PBEsol on HSE06 geometries run on amorphous Al₂O₃/amorphous InGaZn₄O₇ heterostructure, Zn on Al's site (charge -1; 0.2 Å into the amorphous InGaZn4O7 from the interface; nearest its centre are Zn at 0.0 Å, O at 1.9 Å and O at 1.9 Å) in a stack (remark: atoms' shifts narrowly missed their lab check; one small model of the interface) finished: defect-induced ΔEB(O 1s) (initial state, one atom 1.9 Å from the defect center, lower of 2 distinct values there) = -0.61 eV, initial-state O 1s BE shift due to the defect for the atom with the higher of 2 distinct values 1.9 Å from its center = -0.32 eV, defect-induced O 1s core-level binding-energy shift without final-state effects, for an individual atom 2.1 Å from the defect centre = -0.43 eV, defect-induced O 1s core-level binding-energy shift without final-state effects, for an individual atom 2.2 Å from the defect centre = -0.42 eV, defect-induced O 1s core-level binding-energy shift without final-state effects, for an individual atom 2.4 Å from the defect centre = -0.70 eV, defect-induced ΔEB(Al 2p) (initial state, one atom 2.9 Å from the defect center, lower of 2 distinct values there) = -0.60 eV
PBEsol on HSE06 geometries run on amorphous SiO₂/amorphous InGaZnO₄ heterostructure, O vacancy (charge 0; 2.2 Å into the amorphous InGaZnO4 from the interface; nearest its centre are Ga at 1.6 Å, Zn at 1.6 Å and Zn at 1.7 Å) in a stack (remark: atoms' shifts narrowly missed their lab check; one small model of the interface) finished: defect-induced O 1s core-level binding-energy shift without final-state effects, for an individual atom 3.6 Å from the defect centre = 0.00 eV, defect-induced In 3d core-level binding-energy shift without final-state effects, for an individual atom 3.6 Å from the defect centre = 0.09 eV, defect-induced In 3d core-level binding-energy shift without final-state effects, for an individual atom 3.7 Å from the defect centre = -0.06 eV, defect-induced Zn 2p core-level binding-energy shift without final-state effects, for an individual atom 3.8 Å from the defect centre = 0.06 eV
PBEsol on r²SCAN geometries run on amorphous HfO₂ layer between (001)-oriented Ti₃AlC electrodes, interstitial N (0.3 Å outside the electrode's outer plane; nearest its centre are N at 0.0 Å, Ti at 2.0 Å and Ti at 2.1 Å) in a stack (remark: atoms' shifts narrowly missed their lab check; one small model of the interface; the stack's own moments are left out) finished: defect-induced ΔEB(O 1s) (initial state, one atom 2.8 Å from the defect center, lower of 2 distinct values there) = -0.27 eV, initial-state O 1s BE shift due to the defect for the atom with the higher of 2 distinct values 2.8 Å from its center = -0.06 eV, defect-induced ΔEB(O 1s) (initial state, one atom 2.9 Å from the defect center, lower of 2 distinct values there) = -0.05 eV, initial-state O 1s BE shift due to the defect for the atom with the higher of 2 distinct values 2.9 Å from its center = 0.02 eV, defect-induced C 1s core-level binding-energy shift without final-state effects, for an individual atom 3.1 Å from the defect centre = 0.00 eV, defect-induced C 1s core-level binding-energy shift without final-state effects, for an individual atom 3.2 Å from the defect centre = 0.01 eV
PBEsol on HSE06 geometries run on (111)Si/SiO₂ structure (model no. 2), Si dangling bond (backed by three O) (charge +1; 1.0 Å into the amorphous SiO2 from the interface; nearest its centre are Si at 0.0 Å, O at 1.6 Å and O at 1.6 Å) in a stack (remark: atoms' shifts narrowly missed their lab check; one small model of the interface) finished: initial-state O 1s BE shift due to the defect for the atom with the higher of 2 distinct values 3.4 Å from its center = 0.76 eV, defect-induced O 1s core-level binding-energy shift without final-state effects, for an individual atom 3.6 Å from the defect centre = 0.49 eV, defect-induced O 1s core-level binding-energy shift without final-state effects, for an individual atom 3.7 Å from the defect centre = 0.27 eV, defect-induced Si 2p core-level binding-energy shift without final-state effects, for an individual atom 3.9 Å from the defect centre = 0.43 eV
PBEsol on HSE06 geometries run on SiO₂ on the {0001} faces of 4H-SiC, O vacancy with added 2 H (charge 0; 1.0 Å into the amorphous SiO2 from the interface at the Si face (0001) of 4H-SiC; nearest its centre are H at 0.9 Å, H at 1.0 Å and Si at 1.7 Å) in a stack (remark: atoms' shifts narrowly missed their lab check; one small model of the interface) finished: defect-induced ΔEB(O 1s) (initial state, one atom 3.1 Å from the defect center, lower of 2 distinct values there) = -0.15 eV, mean defect-induced chemical shift of the oxygen 1s binding energy (initial state, 2 atoms, higher-valued of 2 environments at 3.1 Å from the defect centre) = 0.04 eV, defect-induced C 1s core-level binding-energy shift without final-state effects, for an individual atom 3.2 Å from the defect centre = -0.26 eV, initial-state ΔBE(Si 2p) due to the defect (avg. of 2 atoms, 3.3 Å from defect center) = 0.08 eV, defect-induced O 1s core-level binding-energy shift without final-state effects, for an individual atom 3.4 Å from the defect centre = -0.04 eV, initial-state ΔBE(O 1s) due to the defect (avg. of 2 atoms, 3.5 Å from defect center) = 0.03 eV
PBEsol on HSE06 geometries run on a-Al₂O₃ on (2̄01)-oriented β-Ga₂O₃, interstitial H (charge +1; 4.0 Å into the β-Ga2O3 from the interface; nearest its centre are H at 0.0 Å, O at 1.0 Å and O at 2.3 Å) in a stack (remark: atoms' shifts narrowly missed their lab check; one small model of the interface; the glass has partly ordered) finished: defect-induced ΔEB(O 1s) (initial state, one atom 2.6 Å from the defect center, lower of 2 distinct values there) = 0.34 eV, initial-state O 1s BE shift due to the defect for the atom with the higher of 2 distinct values 2.6 Å from its center = 0.40 eV, defect-induced Ga 2p core-level binding-energy shift without final-state effects, for an individual atom 2.7 Å from the defect centre = 0.63 eV, defect-induced Ga 2p core-level binding-energy shift without final-state effects, for an individual atom 2.8 Å from the defect centre = 0.34 eV, initial-state ΔBE(O 1s) due to the defect (avg. of 2 atoms, 3.0 Å from defect center) = 0.38 eV, defect-induced Ga 2p core-level binding-energy shift without final-state effects, for an individual atom 3.1 Å from the defect centre = 0.32 eV
PBEsol on HSE06 geometries run on amorphous HfO₂/amorphous InGaZnO₄ heterostructure, O vacancy (charge +2; 1.9 Å into the amorphous HfO2 from the interface; nearest its centre are O at 0.5 Å, Hf at 1.8 Å and Hf at 2.0 Å) in a stack (remark: atoms' shifts narrowly missed their lab check; one small model of the interface; includes a wider rearrangement of the stack; atoms move off their sites; the defect has rebonded away from its first site) finished: defect-induced ΔEB(O 1s) (initial state, one atom 3.5 Å from the defect center, lower of 2 distinct values there) = -0.36 eV, initial-state O 1s BE shift due to the defect for the atom with the higher of 2 distinct values 3.5 Å from its center = 0.17 eV, defect-induced ΔEB(O 1s) (initial state, one atom 3.6 Å from the defect center, lower of 2 distinct values there) = -0.07 eV, initial-state O 1s BE shift due to the defect for the atom with the higher of 2 distinct values 3.6 Å from its center = 0.52 eV
PBEsol on HSE06 geometries run on Hf₀.₅Zr₀.₅O₂ (orthorhombic, (100) orientation) on SiO₂ (amorphous), O vacancy (charge 0; 1.9 Å into the amorphous SiO2 from the interface; nearest its centre are Si at 1.2 Å, Si at 1.3 Å and O at 2.1 Å) in a stack (remark: atoms' shifts narrowly missed their lab check; one small model of the interface; the alloy is an ordered stand-in) finished: defect-induced O 1s core-level binding-energy shift without final-state effects, for an individual atom 2.7 Å from the defect centre = -0.08 eV, initial-state ΔBE(O 1s) due to the defect (avg. of 2 atoms, 3.3 Å from defect center) = -0.01 eV, defect-induced Si 2p core-level binding-energy shift without final-state effects, for an individual atom 3.3 Å from the defect centre = 0.06 eV, defect-induced O 1s core-level binding-energy shift without final-state effects, for an individual atom 3.4 Å from the defect centre = 0.04 eV, defect-induced O 1s core-level binding-energy shift without final-state effects, for an individual atom 3.5 Å from the defect centre = 0.01 eV, defect-induced ΔEB(Si 2p) (initial state, one atom 3.6 Å from the defect center, lower of 2 distinct values there) = -0.04 eV
PBEsol on HSE06 geometries run on SiO₂/Si₀.₅Ge₀.₅(001) strained to Si, interstitial H (charge +1; 0.4 Å into the amorphous SiO2 from the interface; nearest its centre are H at 0.0 Å, Si at 1.5 Å and O at 2.4 Å) in a stack (remark: atoms' shifts narrowly missed their lab check; one small model of the interface; the alloy is an ordered stand-in; includes a wider rearrangement of the stack) finished: defect-induced O 1s core-level binding-energy shift without final-state effects, for an individual atom 3.7 Å from the defect centre = 0.22 eV
PBEsol on HSE06 geometries run on HfO₂ film on the Si(001) substrate, O vacancy (charge 0; 6.6 Å into the amorphous HfO2 from the interface; nearest its centre are Hf at 1.6 Å, Hf at 2.0 Å and Hf at 2.4 Å) in a stack (remark: atoms' shifts narrowly missed their lab check; one small model of the interface) finished: initial-state ΔBE(O 1s) due to the defect (avg. of 3 atoms, 2.9 Å from defect center) = 0.15 eV, defect-induced O 1s core-level binding-energy shift without final-state effects, for an individual atom 3.0 Å from the defect centre = 0.05 eV, defect-induced O 1s core-level binding-energy shift without final-state effects, for an individual atom 3.1 Å from the defect centre = 0.02 eV, defect-induced O 1s core-level binding-energy shift without final-state effects, for an individual atom 3.2 Å from the defect centre = -0.03 eV, defect-induced O 1s core-level binding-energy shift without final-state effects, for an individual atom 3.3 Å from the defect centre = -0.01 eV, defect-induced Hf 4f core-level binding-energy shift without final-state effects, for an individual atom 3.5 Å from the defect centre = 0.02 eV
PBEsol on r²SCAN geometries run on amorphous SiO₂ capacitor with TaN(001) electrodes and 4.0 excess O atoms per nm², interstitial N (2.0 Å into the amorphous SiO2 from the electrode's outer plane; nearest its centre are N at 0.0 Å, Si at 1.7 Å and Ta at 1.8 Å) in a stack (remark: atoms' shifts narrowly missed their lab check; one small model of the interface; atoms move off their sites) finished: defect-induced O 1s core-level binding-energy shift without final-state effects, for an individual atom 3.3 Å from the defect centre = 0.04 eV, defect-induced Si 2p core-level binding-energy shift without final-state effects, for an individual atom 3.4 Å from the defect centre = -0.29 eV
PBEsol on HSE06 geometries run on Al₂O₃-covered, arsenic-terminated GaAs(001), As dangling bond (backed by two Ga) with added Cl (charge 0; 0.5 Å into the GaAs from the interface; nearest its centre are As at 1.5 Å, Cl at 1.5 Å and Ga at 2.4 Å) in a stack (remark: atoms' shifts narrowly missed their lab check; one small model of the interface; the passivant doesn't stay bonded at the defect; the defect has rebonded away from its first site) finished: defect-induced O 1s core-level binding-energy shift without final-state effects, for an individual atom 4.1 Å from the defect centre = 0.00 eV, defect-induced Ga 2p core-level binding-energy shift without final-state effects, for an individual atom 4.2 Å from the defect centre = -0.04 eV, defect-induced As 3d core-level binding-energy shift without final-state effects, for an individual atom 4.3 Å from the defect centre = -0.07 eV, defect-induced O 1s core-level binding-energy shift without final-state effects, for an individual atom 4.4 Å from the defect centre = -0.32 eV, defect-induced As 3d core-level binding-energy shift without final-state effects, for an individual atom 4.5 Å from the defect centre = 0.05 eV, defect-induced Al 2p core-level binding-energy shift without final-state effects, for an individual atom 4.9 Å from the defect centre = 0.24 eV